Relaxed structures from a DFT study of NH on Se's site in free-standing monolayer 2H-MoSe2

They can include metastable forms and reference structures, such as a clean host or a free molecule. Learned potentials proposed many of the starting structures, and made any amorphous part.

A slab (HMo36NSe71, charge -1, net moment 1 μB), relaxed in HSE06:
109
Lattice="19.6876 0 0 -9.8438 17.05 0 0 0 19" pbc="T T F"
Se 0 1.895 7.598
Se 3.287 1.897 7.768
Se 6.564 1.897 7.822
Se 9.844 1.897 7.834
Se 13.125 1.897 7.822
Se 16.401 1.897 7.768
Se -1.647 4.74 7.768
Se 1.648 4.74 7.768
Se 4.927 4.74 7.814
Se 8.205 4.736 7.836
Se 11.484 4.736 7.837
Se 14.761 4.739 7.814
Se -3.283 7.577 7.821
Se 0 7.591 7.801
Se 3.284 7.577 7.821
Se 6.566 7.578 7.836
Se 9.844 7.578 7.842
Se 13.123 7.577 7.837
Se -4.924 10.419 7.835
Se -1.643 10.422 7.827
Se 1.643 10.422 7.827
Se 4.925 10.419 7.835
Se 8.203 10.416 7.836
Se 11.486 10.416 7.836
Se -6.565 13.258 7.821
Se -3.279 13.259 7.827
Se 0 13.262 7.829
Se 3.28 13.258 7.827
Se 6.566 13.258 7.821
Se 9.844 13.255 7.813
Se -8.202 16.095 7.77
Se -4.912 16.097 7.802
Se -1.638 16.103 7.828
Se 1.639 16.103 7.828
Se 4.912 16.097 7.802
Se 8.202 16.094 7.769
Mo 3.271 0.007 9.421
Mo 16.418 0.007 9.42
Mo 0 0.091 9.357
Mo -1.563 2.797 9.356
Mo 1.564 2.797 9.356
Mo -3.268 5.664 9.45
Mo 0 5.671 9.42
Mo 3.269 5.665 9.45
Mo 8.215 14.226 9.45
Mo 6.554 0.001 9.465
Mo 9.844 0.001 9.478
Mo 13.134 0.001 9.465
Mo 4.898 2.841 9.451
Mo 8.198 2.84 9.479
Mo 11.491 2.84 9.479
Mo 14.79 2.84 9.451
Mo 6.557 5.679 9.478
Mo 9.844 5.682 9.487
Mo 13.131 5.679 9.478
Mo -4.917 8.519 9.479
Mo -1.638 8.517 9.464
Mo 1.639 8.518 9.464
Mo 4.918 8.519 9.479
Mo 8.203 8.525 9.487
Mo 11.485 8.525 9.487
Mo -6.565 11.373 9.479
Mo -3.282 11.367 9.477
Mo 0 11.366 9.475
Mo 3.282 11.367 9.477
Mo 6.566 11.373 9.479
Mo 9.844 11.373 9.478
Mo -8.215 14.226 9.45
Mo -4.927 14.214 9.465
Mo -1.642 14.209 9.476
Mo 1.642 14.209 9.476
Mo 4.928 14.214 9.464
N 0 1.896 10.39
Se 3.192 1.897 11.058
Se 6.534 1.895 11.111
Se 9.844 1.895 11.126
Se 13.155 1.895 11.111
Se 16.496 1.897 11.058
Se -1.6 4.658 11.057
Se 1.601 4.658 11.056
Se 4.898 4.724 11.108
Se 8.195 4.731 11.129
Se 11.494 4.731 11.129
Se 14.79 4.724 11.108
Se 0 7.546 11.096
Se -3.266 7.551 11.111
Se 3.267 7.551 11.111
Se 6.556 7.572 11.129
Se 9.844 7.578 11.135
Se 13.132 7.572 11.129
Se -4.921 10.42 11.125
Se -1.64 10.409 11.119
Se 1.641 10.409 11.119
Se 4.922 10.42 11.125
Se 8.204 10.427 11.129
Se 11.485 10.427 11.129
Se -6.579 13.285 11.111
Se -3.289 13.267 11.119
Se 0 13.262 11.123
Se 3.29 13.266 11.119
Se 6.579 13.286 11.111
Se 9.844 13.288 11.109
Se -4.95 16.12 11.098
Se -1.65 16.106 11.119
Se 1.651 16.107 11.119
Se 4.951 16.119 11.097
Se -8.25 16.175 11.057
Se 8.25 16.175 11.056
H 0 1.897 11.402
